{"formula": "monoclinic Mn₆S₄SeTe", "sg": "Cm, No. 8", "case": "+0.5% uniaxial strain along [001]", "xc": "r²SCAN", "remark": "not the ground state", "net magnetic moment [μB per atom]": 2.50}
{"formula": "rhombohedral Ba₂SrRuO₆", "sg": "R3̄, No. 148", "xc": "PBEsol+SOC", "net magnetic moment [μB per atom]": 0.20}
{"formula": "triclinic MgCdCoAs₂O₈", "sg": "P1, No. 1", "case": "+1.6% biaxial strain in the (001) plane", "xc": "r²SCANh", "net magnetic moment [μB per atom]": 0.23}
{"formula": "cubic BaCaRuAlO₆", "sg": "F4̄3m, No. 216", "xc": "r²SCAN", "remark": "not the ground state", "net magnetic moment [μB per atom]": 0.30}
{"formula": "Mn7Ga", "sg": "I4/mmm", "xc": "rMS-RPBEl", "net magnetic moment [μB per atom]": 0.96}
{"formula": "orthorhombic VAu₂", "sg": "Immm, No. 71", "xc": "PBEsol+SOC", "remark": "not the ground state", "net magnetic moment [μB per atom]": 0.55}
{"formula": "monoclinic IrMn₃Ag₂", "sg": "Pm, No. 6", "case": "-3% biaxial strain in the (001) plane, other dimensions held", "xc": "r²SCAN", "net magnetic moment [μB per atom]": 0.63}
{"formula": "BaSrCo4O8", "sg": "P-3", "case": "-3% uniaxial strain along [0001]", "xc": "r²SCAN", "net magnetic moment [μB per atom]": 0.00}
{"formula": "tetragonal ZrCo₂Al", "sg": "P4/mmm, No. 123", "case": "P4/mmm order with 67% unlike pairs", "xc": "MS0", "net magnetic moment [μB per atom]": 0.29, "measured": "ZrCo2Al (Fm-3m): saturation moment per atom = 0.152 μB (at 4.2 or 5 K)"}
{"formula": "LaFe4Al8", "sg": "I4/mmm", "case": "at 5 GPa", "xc": "HSE06", "net magnetic moment [μB per atom]": 0.77}
{"formula": "tetragonal Ru₂Co₁₁NiZn₂", "sg": "I4/mmm, No. 139", "case": "-1% biaxial strain in the (001) plane", "xc": "SOGGA11", "net magnetic moment [μB per atom]": 0.60}
{"formula": "orthorhombic Mn₃PtPdNi₇", "sg": "Pmmm, No. 47", "xc": "WC", "net magnetic moment [μB per atom]": 1.20}
{"formula": "orthorhombic Ni₃Ag", "sg": "Pmm2, No. 25", "xc": "WC", "net magnetic moment [μB per atom]": 0.41}
{"formula": "tetragonal CoPt₂Pd", "sg": "P4/mmm, No. 123", "case": "spins up-down-up-down", "xc": "r²SCAN", "net magnetic moment [μB per atom]": 0.00}
{"formula": "V2WS4Te2", "sg": "P3m1", "case": "on the lattice of Ta2WS4Te2", "xc": "HSE06+D3(BJ)", "net magnetic moment [μB per atom]": 0.25}
{"formula": "trigonal HfMnCrO₆", "sg": "P312, No. 149", "xc": "SCAN+rVV10", "net magnetic moment [μB per atom]": 0.56}